* Pb$_{5}$Cu$_{2}$Cl$_{12}$ in C2/m: r²SCAN+rVV10 first-neighbor distance r(Cu–Cl) 2.32 Å, first-neighbor distance r(Pb–Cl) 2.70 Å
* Y$_{3}$Pt$_{3}$In$_{2}$Sn in Amm2: r2SCAN first-neighbor distance r(Pt–Sn) 2.75 Å, first-neighbor distance r(Pt–In) 2.79 Å, first-neighbor distance r(Y–Pt) 3.01 Å
* La2FeSnO6 in R-3: r²SCAN+U first-neighbor distance r(Sn–O) 2.05 Å, first-neighbor distance r(Fe–O) 2.12 Å, first-neighbor distance r(La–O) 2.38 Å
* VCrRh$_{6}$ in P4/mmm: r2SCAN shortest Rh–Rh distance 2.66 Å, first-neighbor distance r(V–Rh) 2.67 Å, first-neighbor distance r(Cr–Rh) 2.68 Å
* Mg$_{8}$Pd$_{2}$Au in C2/m: r2SCAN first-neighbor distance r(Mg–Pd) 2.68 Å, first-neighbor distance r(Mg–Au) 2.75 Å
* Hf$_{2}$TiZn in P4/mmm: r2SCAN first-neighbor distance r(Hf–Zn) 2.88 Å, first-neighbor distance r(Hf–Ti) 2.95 Å
* Sc$_{4}$Mg$_{5}$Zr in P4/mmm: r2SCAN first-neighbor distance r(Mg–Zr) 3.07 Å, first-neighbor distance r(Sc–Mg) 3.08 Å
* Fr$_{2}$NaGdF$_{6}$ in Fm$\bar{3}$m: r2SCAN first-neighbor distance r(Gd–F) 2.23 Å, first-neighbor distance r(Na–F) 2.37 Å, first-neighbor distance r(Fr–F) 3.25 Å
* Ti8Mo2Os in C2/m: r2SCAN first-neighbor distance r(Ti–Mo) 2.48 Å, first-neighbor distance r(Ti–Os) 2.56 Å
* RbScTiBr$_{6}$ in C2/c: r²SCAN+U+rVV10 first-neighbor distance r(Sc–Br) 2.65 Å, first-neighbor distance r(Ti–Br) 2.70 Å, first-neighbor distance r(Rb–Br) 3.36 Å
* BaMnP$_{2}$S$_{8}$ in P$\bar{3}$: r2SCAN first-neighbor distance r(P–S) 2.00 Å, first-neighbor distance r(Mn–S) 2.37 Å, first-neighbor distance r(Ba–S) 3.42 Å
* Zr$_{2}$CoCu in P4/mmm: r2SCAN first-neighbor distance r(Zr–Co) 2.79 Å, first-neighbor distance r(Zr–Cu) 2.82 Å